Simulation summary

## pre-reactive complex for gas-phase ligand exchange between Sn(CH3)2Cl2 and Al(CH3)3 to form Sn(CH3)3Cl and Al(CH3)2Cl, spin multiplicity 1
ωB97X-D3(BJ) results
Al–Cl distance (bond formed in the reaction): 2.49 angstrom
Al-Cl MBO (bond formed on reaction): 0.36